DD-PBE0 on HSE06 geometries run on HfO2 (hafnium(IV) oxide) (Pca21), substitutional La impurity at the Hf site, charge +2, spin 3/2, about C1 symmetry, nucleus: O with 1 O at 2.08 Å and 4 Hf at 2.20 to 2.32 Å, 6.33 Å from the atom with the most spin (remark: a lower, rearranged state exists; the ground state is unsure; the defect's images may have set the spin's place; the electron may be partly the host's own) finished: isotropic ¹⁷O hyperfine coupling a = -22.0 MHz, axial ¹⁷O hyperfine coupling b (A∥ = a + 2b) = -21.5 MHz, quadrupole coupling eQVzz/h of ¹⁷O = -6.31 MHz, net spin on the atom (in its Voronoi cell) = 0.393 electrons
PBEsol on HSE06 geometries run on monoclinic zirconium(IV) oxide (P21/c), substitutional Se impurity at the O site, charge -1, spin 1/2, on the O site with 3 Zr at a mean 2.09 Å, about C1 symmetry, nucleus: O with 4 Zr at 2.15 to 2.27 Å, 2.27 Å from the atom with the most spin finished: isotropic ¹⁷O hyperfine coupling a = 1.81 MHz, axial ¹⁷O hyperfine coupling b (A∥ = a + 2b) = -1.87 MHz, quadrupole coupling eQVzz/h of ¹⁷O = -0.83 MHz, net spin on the atom (in its Voronoi cell) = 0.023 electrons
HSE06 run on alpha-aluminum(III) oxide, substitutional Tc impurity at the Al site, charge +3, spin 1/2, about C1 symmetry, nucleus: O with 3 Al at 1.92 to 2.10 Å and 1 Tc at 1.97 Å, 1.97 Å from the atom with the most spin finished: isotropic ¹⁷O hyperfine coupling a = -4.97 MHz, axial ¹⁷O hyperfine coupling b (A∥ = a + 2b) = -8.56 MHz, quadrupole coupling eQVzz/h of ¹⁷O = 3.53 MHz, field-gradient asymmetry η = 0.55, net spin on the atom (in its Voronoi cell) = 0.048 electrons, net s spin on the atom (in its PAW sphere) = 0.001 electrons
DD-PBE0 on HSE06 geometries run on ordered Hf0.5Zr0.5O2 (Pc), substitutional F impurity at the O site next to a substitutional La impurity at the Zr site, polar orthorhombic phase, Hf and Zr in alternate (001) planes, charge +1, spin 1/2, on the O site with 2 Hf and 1 Zr at a mean 2.11 Å, about C1 symmetry, nucleus: O with 1 O at 2.07 Å, 2 Hf at 2.20 to 2.33 Å and 2 Zr at 2.21 to 2.26 Å, 2.07 Å from the atom with the most spin (remark: a lower, rearranged state exists) finished: isotropic ¹⁷O hyperfine coupling a = -68.0 MHz, axial ¹⁷O hyperfine coupling b (A∥ = a + 2b) = -65.2 MHz, quadrupole coupling eQVzz/h of ¹⁷O = -6.37 MHz, net spin on the atom (in its Voronoi cell) = 0.399 electrons